{"compound": "(110) zinc-blende Sn0.5Ge0.5 surface", "system": "8.8-Å-thick slab passivated with hydrogen", "method": "GGA-PBEsol", "electron affinity [eV]": 3.86}
{"compound": "orthorhombic YScAl3N5", "space_group": "#44", "method": "SevenNet-l3i5+D3(BJ) (machine-learned potential)", "energy of formation [eV per atom]": -1.40}
{"compound": "tetragonal Ba4Pd8P3NSb4", "space_group": "#107", "method": "GGA-PBEsol", "remark": "doubtful: the cell and its end members may not have kept one structure", "energy of mixing from BaPd2PSb and BaPd2NSb in the P4mm structure [meV/atom]": 14.76}
{"compound": "shandite-type Ni3Sn2S2", "space_group": "R-3m", "system": "P substituting for S, 25% P", "method": "r²SCAN", "density of states within about 0.4 eV of the Fermi level [states/eV per atom]": 0.501}